## monoclinic CsTlIn2ICl3 (Pm)
DFT (LDA) results
remark: doubtful
hole mass (harmonic mean over directions): 1.868 m_e